Crystal  Theory  Remark  Reaction energy to form it from the gases SiH4, HI and H2 [eV]
SiI adsorbed on Si-terminated ZrSi2(021) (axes c < a < b)  optB88-vdW//rev-vdW-DF2  the same calculation in rev-vdW-DF2 missed its lab check; some starts fell apart, so it may be short-lived  -1.67